First-principles data

Task: estimate the HSE06 + one-dimensional multiphonon theory result for the carbon interstitial in monoclinic hafnium oxide [P2<sub>1</sub>/c, #14] (N↑ − N↓ equivalent to 0 μB at q = 0 and 1 μB at q = -1, higher-lying local minimum at q = 0) (remark: one charge is never the lowest (negative U); the host also self-traps holes; from an extrapolated curve; other routes probably dominate; depends on where the coupling is taken; such values missed their lab check badly, and real capture can be far faster).
Answer: hole trapping cross-section at 300 K, direct multiphonon mechanism, trap charge -1 before capture 2.2e-22 cm², hole trapping cross-section at 150 K, direct multiphonon mechanism, trap charge -1 before capture 1.6e-23 cm², hole trapping cross-section at 450 K, direct multiphonon mechanism, trap charge -1 before capture 4e-21 cm², direct multiphonon hole capture coefficient at 300 K for the defect in charge state -1 1.5e-15 cm³/s and E<sub>a</sub>(σ<sub>p</sub>) near 300 K, q = -1 before capture 0.16 eV